DFT results

## RbBaAs in F-43m
r2SCAN+rVV10 results
remark: doubtful: it includes the strain energy of another functional's geometry
E_form: -0.9 eV atom⁻¹